PBE gives La2FeIn6Sn2 (space group P4/mmm) a maximum atom-resolved spin moment of 2.180 μ_B.
r2SCAN gives Mg2VO4 (space group Fd-3m) (spins alternating (001) planes) a maximum atom-resolved spin moment of 0.994 μ_B and a ΔE with respect to the FM-initialized state of 32.76 meV per V atom.
r2SCAN gives F$_{8}$Li$_{2}$MnTi (space group No. 82) a maximum atom-resolved spin moment of 4.620 μ_B.
PBEsol predicts that NaO$_{5}$PV (space group No. 15) (spins ferromagnetic) (remark: doubtful: two programs disagree under PBEsol) has a maximum atom-resolved spin moment of 1.024 μ_B.
r2SCAN gives LaCo2Bi2O7 (space group Cmc21) a maximum atom-resolved spin moment of 2.840 μ_B.
HSEsol predicts that Mo2VWS8 (space group P-6m2) has a maximum atom-resolved spin moment of 0.966 μ_B.
PBEsol gives szomolnokite (FeH$_{2}$O$_{5}$S) (+2.25% shear strain between [100] and [010]) (remark: not the ground state) a maximum atom-resolved spin moment of 3.509 μ_B, a total energy per atom referenced to zero strain of 0.396 meV/atom and a stress in shear of 0.529 GPa.
PBE gives MnO$_{6}$Sr$_{2}$Te (space group No. 12) a maximum atom-resolved spin moment of 4.333 μ_B.
r2SCAN gives Li$_{5}$MnO$_{4}$ (space group No. 41) a maximum atom-resolved spin moment of 3.570 μ_B.
r2SCAN gives F$_{11}$KMnZr$_{2}$ (space group No. 2) a maximum atom-resolved spin moment of 4.650 μ_B.
PBE gives B$_{4}$Cu$_{2}$Fe$_{8}$Zn$_{3}$ (space group No. 65) a maximum atom-resolved spin moment of 1.690 μ_B.
PBE gives B$_{6}$Fe$_{3}$Lu$_{4}$ (space group No. 12) a maximum atom-resolved spin moment of 2.430 μ_B.